[r2SCAN] VCo4Ga3 in I4/mmm, tetragonal: crystallographic density D_x = 8.77 g/cm3, E_compound − E_competing phases = 5 meV atom⁻¹, atomisation energy per atom = 4.26 eV per atom, DOS at E_F = 0.48 per eV per atom
[G0W0 from r²SCAN+U with spin-orbit coupling] Li4Ni3Fe(PO4)4 in Pm, start: r²SCAN+U: G0W0(r2SCAN+U) quasiparticle gap including SOC = 4.14 eV, exchange splitting of the conduction band minimum from G0W0 on top of r2SCAN+U including spin-orbit coupling = 0.08 eV
[strained cells' stresses (r²SCAN+rVV10)] Ag2ZnSiTe4 in I-4: longitudinal modulus used as AMSET input = 73 GPa
[r²SCAN+rVV10] Mg2CdZnSe4 (102) in I-42m, tetragonal: ionization potential (IP) = 6.2 eV
[Eliashberg theory (on r²SCAN's linear response, with PBEsol's spin-orbit correction)] Sr2PdHg in Fm-3m, cubic, spin-orbit: if heavy: intrinsic coherence length ξ_0 (r²SCAN, SOC-corrected where applicable) = 5270 nm, product λ⟨ω²⟩ of EPC constant and mean square phonon frequency in r2SCAN, with any SOC correction = 25 meV²
[r2SCAN] WC-type ZrSe (21-30): γ_surf = 1.6 J/m2
[r²SCAN+rVV10] Hg8Bi (11-2) in P-1, triclinic: γ_surf = 0.4 J/m2
[anisotropic Eliashberg theory in r²SCAN] ZrCu2Cd in Fm-3m, cubic: Tc within anisotropic Migdal-Eliashberg theory at the r2SCAN level = 0.0 K
[r2SCAN] K2Cd3GeAs4 in Ibam: computed energy gap = 0.6 eV
[r2SCAN] LaAu2Bi in P6_3/mmc, hexagonal: mean interband contribution to Im ε between 800 and 2500 nm = 38.4, mean absorption cross section per unit volume of a small sphere in water at wavelengths from 700 to 1350 nm = 5.7 μm² per μm³, mean absorption cross section per unit volume of a small sphere in water at wavelengths from 400 to 700 nm = 14.5 μm² per μm³
[r2SCAN] Bi3AsTe6 in R3m, rhombohedral: ΔH_f = -0.2 eV per atom
[r2SCAN] Ga2BAs3O12 (10-12) in P6_3/m, hexagonal: γ_surf = 0.9 J/m2